Task: estimate the PBE result for orthorhombic Sr₃Al₂Sn₂ [Immm].
Answer: calculated density 4.09 g/cm^3, decomposition energy (negative if stable) -10 meV per atom, E_coh per atom 3.09 eV atom⁻¹ and density of states at the Fermi energy 0.30 per eV per atom

Task: estimate the PBEsol result for Mg3Hf3Pd2 [P4/mmm].
Answer: calculated density 8.92 g/cm^3 and density of states at the Fermi energy 0.57 per eV per atom

Q: What does r2SCAN give for orthorhombic ReOsIr₂ [Pmma] (no spin)?
A: The calculated density is 22.26 g/cm^3, the E_coh per atom is 7.63 eV atom⁻¹ and the density of states at the Fermi energy is 0.69 per eV per atom.

Task: estimate the r2SCAN+U result for orthorhombic Ba₂CuFeO₅ [Pmmm].
Answer: calculated density 6.37 g/cm^3, decomposition energy (negative if stable) 31 meV per atom and density of states at the Fermi energy 0.14 per eV per atom

Task: estimate the r2SCAN result for tetragonal PdBe₂ [I4/mmm].
Answer: calculated density 6.05 g/cm^3, E_coh per atom 3.95 eV atom⁻¹ and density of states at the Fermi energy 0.235 per eV per atom

Q: What does r2SCAN+rVV10 give for rhombohedral ThNH [R3̄m]?
A: The calculated density is 9.06 g/cm^3 and the E_coh per atom is 5.99 eV atom⁻¹.

Q: What does r2SCAN give for TbPtSn [Pnma]?
A: The calculated density is 11.95 g/cm^3, the decomposition energy (negative if stable) is 20 meV per atom and the density of states at the Fermi energy is 0.45 per eV per atom.

Task: estimate the r2SCAN+rVV10 result for tetragonal Tl₂ZrBr₆ [P4/mnc].
Answer: calculated density 5.72 g/cm^3, decomposition energy (negative if stable) -56 meV per atom and E_coh per atom 3.53 eV atom⁻¹

Task: estimate the r2SCAN+rVV10 result for trigonal Cs₂PbB₆O₁₂ [P3̄].
Answer: calculated density 3.88 g/cm^3, decomposition energy (negative if stable) 69 meV per atom and E_coh per atom 5.98 eV atom⁻¹

Q: What does r2SCAN+rVV10 give for tetragonal ZrBiH [P4/nmm]?
A: The calculated density is 9.47 g/cm^3, the decomposition energy (negative if stable) is 23 meV per atom, the E_coh per atom is 4.12 eV atom⁻¹ and the density of states at the Fermi energy is 0.17 per eV per atom.

Task: estimate the r2SCAN+D4 result for monoclinic HfO(TeO₃) [P2₁/c].
Answer: calculated density 8.03 g/cm^3 and decomposition energy (negative if stable) 43 meV per atom

Q: What does PBEsol give for tetragonal MgCoNiSi₂ [P4/nmm]?
A: The calculated density is 4.85 g/cm^3 and the density of states at the Fermi energy is 0.43 per eV per atom.

Q: What does r2SCAN give for hexagonal MnRuAs [P6̄2m]?
A: The calculated density is 8.66 g/cm^3, the decomposition energy (negative if stable) is -83 meV per atom, the E_coh per atom is 4.52 eV atom⁻¹ and the density of states at the Fermi energy is 0.20 per eV per atom.

Q: What does r2SCAN give for cubic Cd₄Al₆O₁₂Te [I4̄3m]?
A: The calculated density is 4.28 g/cm^3, the decomposition energy (negative if stable) is -15 meV per atom and the E_coh per atom is 5.25 eV atom⁻¹.

Q: What does r2SCAN give for tetragonal Ir₃Zn₂B₂ [P4̄m2]?
A: The calculated density is 14.17 g/cm^3, the E_coh per atom is 5.46 eV atom⁻¹ and the density of states at the Fermi energy is 0.295 per eV per atom.

Q: What does PBE give for tetragonal HfCoGa₅ [P4/mmm]?
A: The calculated density is 8.57 g/cm^3, the decomposition energy (negative if stable) is -2 meV per atom, the E_coh per atom is 3.85 eV atom⁻¹ and the density of states at the Fermi energy is 0.36 per eV per atom.